compound & symmetry & system & method & remark & result \\
\hline
α-cristobalite SiO2(101) with 4.9 Q³ silanols/nm² & - & O atom (in Cl2HHfO; bonded to H and Hf; accepting an H bond from O) of the adsorbed product of the step O-HfCl3* + H2O → O-HfCl2(OH)* + HCl (earlier: HfCl4 binds at O-H and loses Cl as HCl), coverage 0.61 × 10¹⁴ cm⁻² & r2SCAN on r2SCAN+rVV10 geometries & the product may have lower forms & initial-state Bader charge of O (no core hole) -1.28 e; final-state partial charge on O from Bader analysis, including the charge of the core hole -0.77 e; Bader electron gain ΔN of the adsorbate in response to core ionization (overestimates the transferred charge) 0.16 \\
sapphire (Al2O3) & - & gallium substitutional on aluminum adjacent to the aluminum vacancy, charge state -3 & r2SCAN & - & Bader charge of one O atom 3.8 Å from the defect center -1.58 e; Bader charge of one O atom 4.1 Å from the defect center -1.65 e; Bader charge of one O atom 4.3 Å from the defect center -1.65 e; q_Bader(O) averaged over 2 atoms 4.5 Å from the defect center -1.62 e; Bader charge of one Al atom 5.0 Å from the defect center 2.53 e \\
monoclinic HfO2 & P21/c & interstitial N, charge +3 & r2SCAN & - & q_Bader(O) averaged over 2 atoms 1.3 Å from the defect center -0.74 e; Bader charge of one O atom 2.4 Å from the defect center -1.32 e; Bader charge of one Hf atom 2.5 Å from the defect center 2.67 e; q_Bader(O) averaged over 2 atoms 2.5 Å from the defect center -1.27 e; Bader charge of one Hf atom 2.7 Å from the defect center 2.59 e; Bader charge of one O atom 2.7 Å from the defect center -1.36 e \\